First-principles data

DFT-LDA gives a neutral vacant S site (Va_S) in ordered GaSe₀.₅S₀.₅ [R3m, #160] (28-atom cell) a calculated widest gap near the Fermi level of 0.628 eV and a calculated gap between filled and empty levels of 0.628 eV.